With optB88-vdW on rev-vdW-DF2 geometries, we obtain for an ordered monolayer of the carboxylic acid C11H5F17O2 (R-COOH → RCOO* + ½ H2, R = 1H,1H,2H,2H-perfluorodecyl) on clean aluminum (111) surface (2.9 molecules per nm², 1 per cell) (remark: not checked against measurements; noisy by about 0.05 eV) a work function of the surface without the monolayer of 4.20 eV.